Simulation summary

Q: What does SCAN+rVV10 give for the (101̄0) face of DyAgSn intermetallic (space group P6₃mc, hexagonal) (film thickness 4.1 Å) (remark: doubtful)?
A: The average DOS within approximately ±0.2 eV of the Fermi level is 1.546 states/eV per atom.

Q: What does DFT (LDA) give for the (110) face of platinum boride (Pt₅B₂) (space group C2/c, monoclinic) (film thickness 9.0 Å)?
A: The average DOS within approximately ±0.2 eV of the Fermi level is 0.395 states/eV per atom.

Q: What does v2-sregTM give for the (100) face of MgYSc intermetallic (space group P4/nmm, tetragonal) (film thickness 8.4 Å)?
A: The average DOS within approximately ±0.2 eV of the Fermi level is 1.421 states/eV per atom.

Q: What does DFT-PBEsol give for the (11-20) surface of YNbN2 (space group P63/mmc) (7.9 Å film)?
A: The average DOS within approximately ±0.2 eV of the Fermi level is 0.492 states/eV per atom.

Task: estimate the DFT-r2SCAN result for the (112̄0) face of zirconium zinc nitride (Zr₂ZnN) (space group R3̄m, rhombohedral) (film thickness 9.8 Å).
Answer: average DOS within approximately ±0.2 eV of the Fermi level 0.511 states/eV per atom

Task: estimate the rev-vdW-DF2 result for a 2D sheet of hafnium bismuth telluride (HfBiTe) (space group R3̄m, rhombohedral) (3 layers thick).
Answer: average DOS within approximately ±0.2 eV of the Fermi level 0.457 states/eV per atom

Task: estimate the DFT (LDA) result for Hf₄CN (space group Cmmm, orthorhombic).
Answer: average DOS within approximately ±0.2 eV of the Fermi level 0.504 states/eV per atom

Task: estimate the HISS result for the (112̄0) face of ordered Sc₂In₀.₅Ga₀.₅N (space group P6̄m2, hexagonal) (film thickness 4.8 Å).
Answer: average DOS within approximately ±0.2 eV of the Fermi level 0.384 states/eV per atom

Q: What does DFT-PBEsol give for the (010) face of scandium iron carbide (Sc₃FeC₄) (space group Immm, orthorhombic) (film thickness 6.5 Å)?
A: The average DOS within approximately ±0.2 eV of the Fermi level is 0.626 states/eV per atom, the spin polarization P close to the Fermi level is -21.96 % and the max. atomic spin moment m_s is 1.137 μ_B.

Q: What does DFT-r2SCAN give for the (101) face of Sr₄Mg₃ intermetallic (space group I4/mmm, tetragonal) (film thickness 8.1 Å)?
A: The average DOS within approximately ±0.2 eV of the Fermi level is 0.966 states/eV per atom.

Task: estimate the DFT-HSE06 result for the (0001) face of IrRh₃Cu₃ intermetallic (space group P6₃/m, hexagonal) (film thickness 8.6 Å).
Answer: average DOS within approximately ±0.2 eV of the Fermi level 0.615 states/eV per atom

Task: estimate the DFT-r2SCAN result for the (100) surface of LuAu3 (space group Pmmn) (4.9 Å film).
Answer: average DOS within approximately ±0.2 eV of the Fermi level 0.314 states/eV per atom

Q: What does HSEsol give for the (110) surface of Ir4Zn5 (space group I4/mmm) (22.5 Å film)?
A: The average DOS within approximately ±0.2 eV of the Fermi level is 0.488 states/eV per atom.

Q: What does DFT-r2SCAN give for the (100) face of Zr₂AuAl₂ intermetallic (space group P4/mbm, tetragonal) (film thickness 9.8 Å)?
A: The average DOS within approximately ±0.2 eV of the Fermi level is 0.587 states/eV per atom.

Task: estimate the BLYP result for Ti₃Rh₂Pt₂ intermetallic (space group C2/m, monoclinic).
Answer: average DOS within approximately ±0.2 eV of the Fermi level 0.871 states/eV per atom

Q: What does DFT-r2SCAN give for the (110) face of Mg₃Au₂In intermetallic (space group P4/mmm, tetragonal) (film thickness 9.4 Å)?
A: The average DOS within approximately ±0.2 eV of the Fermi level is 0.351 states/eV per atom.